First-principles data

At the r2SCAN meta-GGA level, a Ga atom (bonded to 4 O; 3.73 Å from the defect) at an O vacancy holding one H (charge -1; as H on metal; the missing O was bonded to 2 In, 1 Ga and 1 Zn; nearest metals Ga at 1.7 Å, Zn at 2.6 Å, In at 2.6 Å, In at 3.0 Å and Zn at 3.4 Å) in amorphous InGaZnO4 with a low mass density of 4.75 g cm⁻³ (remark: such values missed their lab check; a learned potential made the glass; it may ionize in a larger cell; metals trap two of the electrons, and in HSE06 such forms are almost never as stable as charge +1; includes a lasting rearrangement of the glass) shows a nuclear quadrupole coupling constant C_Q of ⁷¹Ga of -25.4 MHz and an asymmetry parameter of the nuclear quadrupole interaction of 0.74.